{"formula": "ScMg₄Au₅ intermetallic", "sg": "P4/mmm", "xc": "r²SCAN", "worst-axis resistivity scaling figure of merit ρ0 × λ [×10⁻¹⁶ Ω m²]": 12.8}
{"formula": "MgGa₂Al₂ intermetallic", "sg": "I4/mmm", "xc": "r²SCAN", "worst-axis resistivity scaling figure of merit ρ0 × λ [×10⁻¹⁶ Ω m²]": 21.1}